| formula | space group | case | method | remark | result |
|---|---|---|---|---|---|
| bare C54-TiSi2(001) | - | surface Ti atom (bonded to 8 Si, and to Cl of the adsorbate; 0.1 Å above the adsorbate-free surface's top heavy atom; one of 3 alike) beside intact adsorbed BCl3, coverage 0.64 per nm² | PBEsol ΔSCF on r²SCAN+rVV10 geometries | its lab check passed, but had no case like this; the thin slab distorts; the surface is metastable, as it has a lower form | binding energy offset of the titanium 2p3/2 photoemission peak from the substrate's own peak 0.61 eV |
| substitutional F at the O site in amorphous InGaZnO4 quenched at 270 K/ps | - | at an O site originally bonded to Zn at 1.87 Å, Zn at 1.98 Å, In at 2.08 Å, In at 2.22 Å, Fermi level at the conduction band minimum, against ½F2 and ½O2 | DFT (r2SCAN) | a learned potential made the glass; not checked against measurements; one site in one model; in a larger cell the conduction band may take its electrons; includes a lasting rearrangement of the glass | formation energy in charge state -1 0.99 eV |
| Cr(CO)6 adsorbed on Si(100)-(2×1), with one OH and one H on each dimer, and every OH on the same side of the row | - | coverage 0.85 per nm², intact | r²SCAN+rVV10 | not checked against measurements; the clean slab may have lower forms | E_slab+ads − E_slab − E_ads,free -0.51 eV |
| NiAl | Pm-3m | interstitial O | RPBE | not checked against measurements | formation energy relative to the most stable O site in the extreme Ni-rich limit, where a native defect has zero formation energy 0.37 eV; formation energy relative to the most stable O site in the extreme Al-rich limit, where a native defect has zero formation energy 1.28 eV; defect formation energy relative to the lowest-energy O site, with chemical potentials halfway between their extremes 0.83 eV |